Ga2ZnSeSTe2 (P1) / r²SCAN+D3(BJ)-ATM (remark: doubtful: it includes the strain energy of another functional's geometry) / energy of mixing from ZnGa2S2Te2 and ZnGa2Se2Te2 in the P1 structure: 1.142 meV/atom